Calculated properties

ThGa2 in I41/amd by DFT-r2SCAN => bulk modulus K 103 GPa
Ca2MgIn6 in P-3m1 by DFT-r2SCAN => bulk modulus K 44 GPa
monoclinic SrMgAl in C2/m, #12 by DFT-r2SCAN => bulk modulus K 32 GPa
triclinic Cu(NO<sub>3</sub>)<sub>2</sub>·6H<sub>2</sub>O in P-1, #2 by r2SCAN+rVV10 => bulk modulus K 26 GPa
monoclinic Cu<sub>2</sub>Ti<sub>3</sub>O<sub>8</sub> in C2/m, #12 by DFT-r2SCAN => bulk modulus K 142 GPa
rhombohedral Mg<sub>3</sub>WO<sub>6</sub> in R-3, #148 by DFT-r2SCAN => bulk modulus K 146 GPa
orthorhombic Cs<sub>2</sub>Se<sub>5</sub> in P2<sub>1</sub>2<sub>1</sub>2<sub>1</sub>, #19 by r2SCAN+rVV10 => bulk modulus K 14 GPa
MgGaAlO4 in P4122 by DFT-r2SCAN => bulk modulus K 206 GPa